First-principles data

Q: What does PBEsol give for the band of the Ge-O stretch of OH bonded to Ge (one mode per cell) at the reacting site before the step Ge-O-H* + Hf(NMe2)4 → Ge-O-Hf(NMe2)3* + HNMe2 (earlier: GeCl4 binds at O-H and loses Cl as HCl, then H2O replaces the grafted group's Cl with OH, releasing HCl (three times)) on α-cristobalite SiO2(101) with 4.9 single silanols per nm² (1.6 nm² cell) (remark: not checked against measurements)?
A: The infrared band strength per cell for out-of-plane polarisation is 0.2 km/mol.